First-principles data

1. Wulff-shaped particle of non-polar orthorhombic (Pbcn) Hf0.5Zr0.5O2, Δμ(H2O) = -1.0 eV vs. the isolated molecule at 0 K, from bulk and surface energy terms alone: PBEsol on r2SCAN+rVV10 geometries (remark: the same calculation in r2SCAN+rVV10 missed its lab check; rough under about 2 nm) equivalent sphere diameter below which it is more stable than the monoclinic (P21/c) phase (at that phase's density) 0.57 nm